Calculated properties

Task: estimate the PET-OMat-S (machine-learned potential) result for Cu3AsTe4 (I-42m, No. 121) (uniaxially strained by +1% along [100]) (remark: metallic, and in good metals electrons carry most of the heat; the lattice part leaves out scattering by electrons, so may be too high).
Answer: mean κ_lat (T = 300 K) 3.959 W/m·K, κ_lat ⊥ c at 300 K 4.289 W/m·K, lattice thermal conductivity parallel to c (300 K) 3.301 W/m·K and direction-averaged lattice contribution to the thermal conductivity at 300 K with every element isotopically pure 4.011 W/m·K
As measured, unstrained Cu3AsTe4 (phase not stated) has a thermal conductivity of 5.9 W/(m K) (300 K).